Task: estimate the r²SCAN result for the (001) surface of Ti3Zn2Al2 in I4/mmm.
Answer: work function φ 3.83 eV

Task: estimate the r²SCAN result for the (210) surface of SnGe3 in P-4m2, #115.
Answer: work function φ 4.59 eV